{"compound": "Ta2WO8", "space_group": "Cm", "system": "biaxial ε_∥ = +1.5%, (001) plane", "method": "PBEsol", "remark": "without LO-TO splitting", "highest Γ-point phonon frequency [cm^-1]": 919}
{"compound": "Ca3SiO", "space_group": "Imma", "system": "biaxial ε_∥ = -2%, (001) plane", "method": "HSE06", "remark": "without LO-TO splitting", "highest Γ-point phonon frequency [cm^-1]": 421}
{"compound": "Zr4PtCu", "space_group": "Cmmm", "method": "HSE06", "remark": "without LO-TO splitting", "highest Γ-point phonon frequency [cm^-1]": 229}
{"compound": "Hg2Zn3Se4Te", "space_group": "R3m", "system": "at a pressure of 4 GPa", "method": "MACE-MPA-0 (machine-learned potential)", "remark": "without LO-TO splitting", "highest Γ-point phonon frequency [cm^-1]": 228}
{"compound": "YbWF6", "space_group": "Fm-3m", "method": "SevenNet-0 (machine-learned potential)", "remark": "without LO-TO splitting", "highest Γ-point phonon frequency [cm^-1]": 596}
{"compound": "CuCrSe2", "space_group": "R3m", "system": "at a pressure of 5 GPa", "method": "r²SCAN", "remark": "without LO-TO splitting", "highest Γ-point phonon frequency [cm^-1]": 308}
{"compound": "WMo2Ta", "space_group": "P4/mmm", "method": "PET-OMAD-S (machine-learned potential)", "remark": "without LO-TO splitting", "highest Γ-point phonon frequency [cm^-1]": 255}
{"compound": "SrCaAl2Si2O8F2", "space_group": "C2", "system": "biaxial ε_∥ = -2.25%, (010) plane", "method": "r²SCAN", "remark": "without LO-TO splitting", "highest Γ-point phonon frequency [cm^-1]": 981}
{"compound": "AuGeAs2", "space_group": "C2/m", "system": "+2% biaxial strain in the (100) plane", "method": "MACE-MPA-0 (machine-learned potential)", "remark": "without LO-TO splitting", "highest Γ-point phonon frequency [cm^-1]": 215}
{"compound": "TaPtGa", "space_group": "F-43m", "method": "PBEsol", "remark": "without LO-TO splitting", "highest Γ-point phonon frequency [cm^-1]": 202}
{"compound": "In2GaAlAs4", "space_group": "Pmm2", "method": "PBEsol", "remark": "without LO-TO splitting", "highest Γ-point phonon frequency [cm^-1]": 353}
{"compound": "PtSi4C4Sn", "space_group": "P3m1", "method": "PBEsol", "remark": "without LO-TO splitting", "highest Γ-point phonon frequency [cm^-1]": 892}